{"compound": "free sheet of graphene", "system": "one impact of a neutral 25 eV Ar atom, incident along the normal, on a line that passes 1.10 Å from C at the top and 1.11 Å from C at the top, slab at 0 K, at the moment of the greatest force on the projectile", "method": "RPBE on r²SCAN geometries", "remark": "not checked against measurements; one trajectory, not a mean", "potential energy (relative to the slab at rest and the projectile far away) [eV]": 14.06}